Compound; Space group; Case; Functional; Remark; Isotropic ¹²¹Sb hyperfine coupling constant [MHz]; b(¹²¹Sb) (hyperfine convention A∥ = a + 2b) [MHz]
diamond cubic Si; Fd-3m; Pt on Si's site next to Sb on Si's site, charge 0, spin 1/2, about Cs symmetry, nucleus: Sb with 3 Si at 2.52 to 2.53 Å and 1 Pt at 2.55 Å, part of the defect, 2.55 Å from the atom with the most spin; HSE06 hybrid DFT; the isotropic part lacks core polarization; -86.2; -2.20